{"formula": "YSc2O4", "sg": "Pnma", "case": "neutral vacant O site, O-rich chemical potentials", "xc": "r²SCAN", "defect formation enthalpy ΔH_f [eV]": 6.53}
{"formula": "Ca9As2S6", "sg": "Pnma", "case": "neutral S vacancy, S-rich", "xc": "r²SCAN", "defect formation enthalpy ΔH_f [eV]": 5.25}
{"formula": "KZnHTe", "sg": "P2_1/m", "case": "neutral vacant Zn site, Zn-rich chemical potentials", "xc": "r2SCAN+rVV10", "defect formation enthalpy ΔH_f [eV]": 0.57}
{"formula": "Ag11V12O36", "sg": "C2", "case": "neutral vacant O site, O-rich chemical potentials", "xc": "r²SCAN", "defect formation enthalpy ΔH_f [eV]": 0.65}
{"formula": "fergusonite LuNbO4", "sg": "C2/c", "case": "neutral vacant Nb site, Nb-rich chemical potentials", "xc": "r²SCAN", "defect formation enthalpy ΔH_f [eV]": 13.95}
{"formula": "WMo2Ni3Pd3", "sg": "Pmmm", "case": "neutral Ni vacancy, Ni-rich", "xc": "r²SCAN", "defect formation enthalpy ΔH_f [eV]": 1.94}
{"formula": "anorpiment (As2S3)", "case": "neutral vacant As site, As-rich chemical potentials", "xc": "r2SCAN+rVV10", "defect formation enthalpy ΔH_f [eV]": 1.68}
{"formula": "Ti2GeO6", "sg": "P4_2/mnm", "case": "neutral vacant O site, O-rich chemical potentials", "xc": "r²SCAN", "defect formation enthalpy ΔH_f [eV]": 4.41}
{"formula": "Al5C3N", "sg": "P6_3/mmc", "case": "neutral vacant N site, N-rich chemical potentials", "xc": "r²SCAN", "defect formation enthalpy ΔH_f [eV]": 5.01}
{"formula": "MnFe3Al4", "sg": "I4/mmm", "case": "neutral vacant Fe site, Fe-rich chemical potentials", "xc": "r²SCAN", "defect formation enthalpy ΔH_f [eV]": 0.43}
{"formula": "LiAgIn2Se4", "sg": "P2/m", "case": "neutral vacant In site, In-rich chemical potentials", "xc": "r2SCAN+rVV10", "defect formation enthalpy ΔH_f [eV]": 2.60}
{"formula": "NaY7Ag2Si6As4", "sg": "Cm", "case": "neutral vacant Y site, Y-rich chemical potentials", "xc": "r²SCAN", "defect formation enthalpy ΔH_f [eV]": 4.49}
{"formula": "FeSi-type PtGa", "case": "neutral vacant Ga site, Ga-rich chemical potentials", "xc": "r²SCAN", "defect formation enthalpy ΔH_f [eV]": 1.95}
{"formula": "LuBeAlO4", "sg": "Pnma", "case": "neutral vacant O site, O-rich chemical potentials", "xc": "r²SCAN", "defect formation enthalpy ΔH_f [eV]": 7.23}
{"formula": "BaLaCuTiO6", "sg": "Pma2", "case": "neutral vacant O site, O-rich chemical potentials", "xc": "r2SCAN+U", "defect formation enthalpy ΔH_f [eV]": 0.77}
{"formula": "Th2Ta2O9", "sg": "C222_1", "case": "neutral vacant O site, O-rich chemical potentials", "xc": "r²SCAN", "defect formation enthalpy ΔH_f [eV]": 6.22}
{"formula": "Sr2N", "sg": "R-3m", "case": "neutral vacant N site, N-rich chemical potentials", "xc": "r2SCAN+rVV10", "defect formation enthalpy ΔH_f [eV]": 2.39}
{"formula": "GaAlTe2", "sg": "Cmc21", "case": "neutral Al vacancy, Al-rich", "xc": "r2SCAN+rVV10", "defect formation enthalpy ΔH_f [eV]": 2.06}
{"formula": "K12BaY13BiS25", "sg": "P1", "case": "neutral vacant S site, S-rich chemical potentials", "xc": "r²SCAN", "defect formation enthalpy ΔH_f [eV]": 5.18}
{"formula": "Li3VO4", "sg": "Pmn2_1", "case": "neutral vacant O site, O-rich chemical potentials", "xc": "r2SCAN+rVV10", "defect formation enthalpy ΔH_f [eV]": 5.75}
{"formula": "Zr24RuW7N48", "sg": "Cm", "case": "neutral vacant N site, N-rich chemical potentials", "xc": "r²SCAN", "defect formation enthalpy ΔH_f [eV]": 0.43}
{"formula": "K2Sn(AsO4)2", "sg": "P-3", "case": "neutral vacant O site, O-rich chemical potentials", "xc": "r²SCAN", "defect formation enthalpy ΔH_f [eV]": 2.62}
{"formula": "Mo3(P2O7)2", "sg": "P-1", "case": "neutral vacant Mo site, Mo-rich chemical potentials", "xc": "r²SCAN", "defect formation enthalpy ΔH_f [eV]": -1.06}
{"formula": "ZnB6N6", "sg": "P-1", "case": "neutral vacant N site, N-rich chemical potentials", "xc": "r²SCAN", "defect formation enthalpy ΔH_f [eV]": 7.05}